Computed values

Crystal & Space group & Case & Theory & Remark & Result \\
\hline
baddeleyite-type TaNO & - & Cr$_{Ta}$ defect, 1 of 8 replaced & r2SCAN & - & net spin magnetisation per cell 1 μB; max. atomic spin moment m$_s$ 1.299 μB \\
CaIr$_2$Zn$_4$ & I4/mmm & - & PET-OMAD-S (machine-learned potential) & - & shear modulus (VRH average) 49.07 GPa; Young's modulus E in the Hill approximation 131.8 GPa; elastic stiffness constant C$_{11}$ 183.3 GPa; elastic stiffness constant C$_{12}$ 134.3 GPa; elastic stiffness constant C$_{13}$ 92.30 GPa; elastic stiffness constant C$_{33}$ 258.6 GPa \\
AgCu$_4$In & F-43m & Ag$_{Cu}^{0}$ defect, 24-atom cell, μ$_i$ = μ$_i$(pure element) & r2SCAN & - & formation energy E$_f$ 0.48 eV \\
(001)-oriented Sc$_5$S$_2$ surface & C2/c & t$_{film}$ = 6.2 Å & r2SCAN & - & ⟨d$_{NN}$⟩ 2.572 angstrom; separation of the film's two opposite outermost atomic planes 4.978 angstrom; shortest interatomic distance d$_{min}$ 2.522 angstrom \\
CoPt$_2$Al & P4/mmm & - & r2SCAN & - & mean density of states in a window of roughly ±0.4 eV centred on E$_F$ 0.389 states/eV per atom; spin polarization near E$_F$ -46.01 %; max. atomic spin moment m$_s$ 1.941 μB \\
Ag8As & I4/mmm & (100) surface, 8.7 Å film & PBEsol & - & surface energy σ 1.09 J/m² \\
AgSnCrSe$_3$ & Cmcm & - & PBEsol+DMFT & - & calculated bandgap energy 0.00 eV \\
La$_4$Si$_2$Sb & I-42d & Ga$_{Si}$ defect, 1 of 8 replaced & r2SCAN & - & mean density of states in a window of roughly ±0.4 eV centred on E$_F$ 0.684 states/eV per atom \\
La$_6$Sb$_3$As$_2$Te & C2/m & V$_{As}^{0}$ defect, 36-atom cell, μ$_i$ = μ$_i$(pure element) & PET-OMAD-S (machine-learned potential) & - & formation energy E$_f$ 2.58 eV \\
Mn$_3$Co & - & film with its surfaces parallel to the (0001) planes, approx. thickness 8 Å, Ru instead of the outermost Co & r2SCAN & - & workfunction 5.09 eV \\
Mg$_2$Cu$_3$Ga & P6$_3$/mmc & Li$_{Ga}$ defect, 1 of 6 replaced & HSE06 & doubtful: it includes the strain energy of another functional's geometry & substitution energy 0.91 eV \\
HfPt$_4$Ni$_3$ & C2/m & Co$_{Ni}$ defect (next to 4 Ni and 8 Pt), 1 of 12 replaced & PBEsol & doubtful: it relaxed to a cell whose proportions differ from the given one's by over 8% & mean density of states in a window of roughly ±0.4 eV centred on E$_F$ 1.101 states/eV per atom; spin polarization near E$_F$ -28.58 %; net spin magnetisation per cell 7.109 μB; max. atomic spin moment m$_s$ 1.932 μB \\